## Zr5Co4Cu (P4/mmm)
SG4 results
remark: without LO-TO splitting
highest optical phonon frequency at Γ: 235 1/cm

## AlCo7 (Fm-3m, No. 225), -1.5% uniaxial strain along [001]
r2SCAN meta-GGA results
average DOS within approximately ±0.2 eV of the Fermi level: 0.658 states/eV per atom
electron spin polarization in an energy window around EF: -62.64 %
largest local spin magnetic moment μ_spin: 1.919 Bohr magnetons
strain-induced change in total energy: 0.290 meV atom⁻¹
σ_uniaxial (tensile > 0): -0.694 GPa

## Ge2BiSbTe5 (Cm, No. 8)
DFT (PBEsol) results
E_f: -0.08 eV atom⁻¹

## Ba3GeO (Pm-3m, No. 221)
vdW-DF3-opt1 results
mean atomic volume: 29.9 Å³ per atom

## Hf4InGaO2 (P-6m2)
DFT-LDA results
average DOS within approximately ±0.2 eV of the Fermi level: 0.643 states/eV per atom

## theta-TaN (P-6m2, No. 187), +1.5% biaxial strain in the (10-10) plane
DFT (PBEsol) results
remark: without LO-TO splitting
highest optical phonon frequency at Γ: 522 1/cm

## Ti2ZrO (Cmmm, No. 65)
r2SCAN meta-GGA results
a: 4.665 Å
b-axis lattice constant: 8.398 Å
unit-cell edge length c: 3.024 Å
mass density: 5.690 g/cm³
average nearest-neighbor distance ⟨dNN⟩: 2.145 Å
mean interatomic distance between titanium and its 2 nearest neighbouring atoms: 2.083 Å

## half-Heusler RhScTe, +1.5% biaxial strain in the (001) plane
TPSSh results
mean atomic volume: 20.8 Å³ per atom

## MnFe2Si (Fm-3m)
PBEsol+DMFT results
largest screened d-shell local moment in the paramagnetic phase: 2.664 Bohr magnetons
largest instantaneous d-electron local moment: 3.008 Bohr magnetons

## ZnAgPdBa (R3m, No. 160)
HSE06 hybrid DFT results
lowest q = 0 optical phonon frequency ν_opt (minus sign if imaginary): 53.41 1/cm

## AlGaN2 (P3m1, No. 156)
PBEsol on HSE06 bands with spin–orbit coupling results
remark: doubtful
isotropically averaged hole mobility (T = 300 K): 43.64 cm² V⁻¹ s⁻¹
mobility of holes parallel to the basal plane at T = 300 K: 54.49 cm² V⁻¹ s⁻¹
μh along c at 300 K: 21.93 cm² V⁻¹ s⁻¹
measured: Al0.5Ga0.5N (alloy, wurtzite, P63mc): hole mobility 2.7 cm²/(V s) (film, 2.2e+17 carriers per cm³, p-type, Mg-doped, on AlN/sapphire template)

## Cu2MgB2 (I4/mmm, No. 139)
r2SCAN meta-GGA results
mass density: 5.452 g/cm³
average nearest-neighbor distance ⟨dNN⟩: 2.049 Å
a: 3.476 Å
unit-cell edge length c: 8.725 Å
mean distance between the copper site and the 4 closest atoms: 2.215 Å

## CdMgBa4 (P4/mmm, No. 123)
SCAN+rVV10 results
average DOS within approximately ±0.2 eV of the Fermi level: 0.972 states/eV per atom

## 4H-SiC, -1% biaxial strain in the (10-10) plane
GFN1-xTB (tight binding) results
computed band gap: 2.39 eV
measured: unstrained SiC (4H, P63mc): band gap 3.3 eV (approximate)

## Zn2CuMg (P4/mmm, No. 123)
DFT (PBEsol) results
average DOS within approximately ±0.2 eV of the Fermi level: 0.246 states/eV per atom
Fermi-surface average of vF: 10.95 10⁵ m/s
G_VRH: 33.81 GPa
Young's modulus (Voigt–Reuss–Hill average): 88.97 GPa
second-order elastic constant C11: 105.5 GPa
second-order elastic constant C12: 78.04 GPa

## ZrIn2F6 (P-3m1, No. 164)
DFT-LDA results
computed Eg^dir: 3.466 eV